DFT results

CsCl-type AlPd by MS-PBEl -> volume per atom 14.2 Å³/atom